{"formula": "C49 TiSi2", "sg": "Cmcm", "case": "(001) surface plane, 5.3 Å film", "xc": "LDA", "remark": "doubtful: it includes the strain energy of another functional's geometry", "surface energy [J/m2]": 2.05}
{"formula": "tetragonal WSi2", "sg": "I4/mmm", "case": "(101) surface plane, 8.9 Å film", "xc": "PBEsol", "surface energy [J/m2]": 2.43}
{"formula": "RuPd2NiGe2", "sg": "P-4m2", "case": "(001) surface plane, 19.5 Å film", "xc": "PBEsol", "remark": "doubtful: it includes the strain energy of another functional's geometry", "surface energy [J/m2]": 1.38}
{"formula": "ordered NbAs0.5P0.5", "sg": "Imm2", "case": "(010) surface plane, 5.1 Å film", "xc": "optB88-vdW", "remark": "doubtful: it includes the strain energy of another functional's geometry", "surface energy [J/m2]": 2.63}
{"formula": "ordered Ga0.5Al0.5N", "sg": "R-3m", "case": "(11-20) surface plane, 8.8 Å film", "xc": "LDA", "remark": "doubtful: it includes the strain energy of another functional's geometry", "surface energy [J/m2]": 2.64}
{"formula": "Au", "case": "(111) surface plane, 12.0 Å film", "xc": "CHGNet 0.3.0 (machine-learned potential)", "surface energy [J/m2]": 0.36, "experimental value": "Au (Fm-3m): mean surface energy 1.39 J/m² (polycrystal)"}
{"formula": "TaNbGa6", "sg": "C2/m", "case": "(010) surface, 5.7 Å film", "xc": "PET-MAD-S 1.6 (machine-learned potential)", "surface energy [J/m2]": 1.70}
{"formula": "Pd", "sg": "Fd-3m", "case": "(001) surface plane, 6.6 Å film", "xc": "PBEsol", "surface energy [J/m2]": 1.77, "experimental value": "Pd (fcc, Fm-3m): mean surface energy 2.1 J/m²"}
{"formula": "NiAl", "sg": "R-3m", "case": "(11-20) surface, 5.5 Å film", "xc": "PBE", "surface energy [J/m2]": 1.65}
{"formula": "Cu", "case": "(110) surface plane, 6.3 Å film", "xc": "PBEsol+D3(BJ)", "remark": "doubtful: it includes the strain energy of another functional's geometry", "surface energy [J/m2]": 2.83, "experimental value": "Cu (Fm-3m): mean surface energy 1.67 J/m² (solid-vapour, used for boundary data at 1065 C)"}
{"formula": "Li3As", "sg": "Fm-3m", "case": "(110) surface plane, 19.5 Å film", "xc": "vdW-DF", "remark": "doubtful: it includes the strain energy of another functional's geometry", "surface energy [J/m2]": 0.76}
{"formula": "ScBSe3", "sg": "I-4m2", "case": "(100) surface, 3.6 Å film", "xc": "LDA", "remark": "doubtful: it includes the strain energy of another functional's geometry", "surface energy [J/m2]": 0.58}
{"formula": "TiTaCN", "sg": "R3m", "case": "(11-20) surface, 4.6 Å film", "xc": "r²SCAN", "surface energy [J/m2]": 3.33}
{"formula": "YTi2S4I", "sg": "P4/mmm", "case": "(101) surface plane, 8.3 Å film", "xc": "PBEsol", "surface energy [J/m2]": 0.12}
{"formula": "Cd2HgTe3", "sg": "I-4m2", "case": "(100) surface plane, 9.4 Å film", "xc": "LDA", "remark": "doubtful: it includes the strain energy of another functional's geometry", "surface energy [J/m2]": 0.37}
{"formula": "Zr2OsCu", "sg": "P4/mmm", "case": "(110) surface, 4.6 Å film", "xc": "PBE", "surface energy [J/m2]": 1.54}